Calculated properties

1. Ga2 Ge2 O7 (P21/c): DFT-r2SCAN ΔH_f -1.89 eV per atom
2. As2 Ba1 Cd1 Sr1 (Cmc21): TM effective mass of electrons 0.13 mₑ
3. Ag1 Ga1 La6 (C2/m), Cu_Ag center, site fraction 1/4: DFT-r2SCAN density of states within about 0.4 eV of the Fermi energy 1.131 states/eV per atom
4. Ir1 Rh6 Sc1 (Fm-3m), Lu_Sc center, site fraction 1/4: BLYP density of states within about 0.4 eV of the Fermi energy 0.938 states/eV per atom
5. Al1 As3 Ga3 Sb1 (Cm): DFT-HSE06 ΔH_f -0.41 eV per atom
6. CdHg2ZnS4 (P3m1): GAM (remark: doubtful: it includes the strain energy of another functional's geometry) ΔH_f -0.24 eV per atom
7. Nb1 Ni2 Sn1 (Fm-3m), neutral Sn_Nb center, 32-atom host supercell, chemical potentials taken from the elemental phases: DFT-PBEsol energy of formation 0.91 eV
8. half-Heusler ZrRuSb, (1 1 0)-oriented surface, film thickness 19.9 Å: DFT (LDA) density of states within about 0.2 eV of the Fermi energy 1.210 states/eV per atom
9. Mo1 S1 Te1 (Pmmn), ultrathin sheet, 2L: r2SCAN+D3(BJ)-ATM calculated energy band gap 1.04 eV
10. TlBC4N4 (thallium tetracyanoborate) (C2/c), neutral Ar_i center, 40-atom host supercell: DFT-HSE06 largest host-atom relaxation distance 0.635 Å
11. O9 Pb1 Sr3 Zr2 (P-3m1): DFT-r2SCAN (remark: doubtful) harmonic average of the effective mass of holes over crystal directions 1.262 mₑ
12. W (wolfram) (Pm-3n): vdW-DF-cx calculated energy band gap 0.00 eV [lab value: band gap 0 eV (β, a metal, no gap)]
13. As1 La5 P4, (001) thin film, thickness ≈ 11 Å, indexed as {110} in the underlying cubic cell, Sc substituted for the outermost La: mTASK electron work function 4.00 eV
14. β-carborundum, Mn_Si center, site fraction 1/16: DFT-r2SCAN M_tot per cell 3 Bohr magnetons, largest local magnetic moment (spin contribution) 2.783 Bohr magnetons
15. Tl2PbZrS4 (C2/c), Br substituting for S (1-fold site), 6.25% Br: DFT-HSE06 calculated widest gap in the density of states around E_F 1.536 eV, calculated energy gap between occupied and unoccupied states 0.000 eV
16. Al8 La1 Sc3 (P3m1), neutral La_Sc center (next to 12 Al, 3 La and 1 Sc), 36-atom host supercell, chemical potentials taken from the elemental phases: optB86b-vdW (remark: doubtful: it includes the strain energy of another functional's geometry) energy of formation -0.04 eV
17. Pt4 Rh3 Ru2 (C2/m), (1 0 0)-oriented surface, film thickness 10.9 Å: r2SCAN+SOC (remark: doubtful: it includes the strain energy of another functional's geometry) surface energy 2.90 J/m^2
18. In2 Se5 (I4/m), (1 0 0)-oriented surface, film thickness 7.3 Å: DFT-PBEsol valence band maximum below the vacuum level 5.95 eV
19. H1 Na1 Sb2 Sr3 (Immm), (1 0 0)-oriented surface, film thickness 4.7 Å: HISS calculated energy band gap 1.44 eV
20. Cd1 Cs1 F6 Ni1 Rb1 (F-43m): MACE-MPA-0 (machine-learned potential) (remark: not the ground state) VRH shear modulus G 30.98 GPa, modulus of elasticity (Hill average) 78.07 GPa, maximum zone-centre vibrational frequency of the computational cell 435.0 cm⁻¹, mixing energy relative to Rb2CdNiF6 and Cs2CdNiF6 in the Fm-3m structure 1.891 meV per atom, ν_H 0.260, longitudinal sound speed in the polycrystalline material 4.368 km/s
21. BeCdHg6Se8 (P-42m): DFT-PBEsol lattice constant a 5.982 Å, c 12.03 Å
22. Ca1 Cu2 S2 (P-3m1), (11-20)-oriented surface, film thickness 7.7 Å: MACE-MPA-0 (machine-learned potential) surface energy 0.53 J/m^2
23. Ru2IrCo (P-6m2): SevenNet-l3i5 (machine-learned potential) K_0 253 GPa
24. ScSi (scandium monosilicide) (Pnma), Ga_Si center, site fraction 1/16: HSE12 density of states within about 0.4 eV of the Fermi energy 0.328 states/eV per atom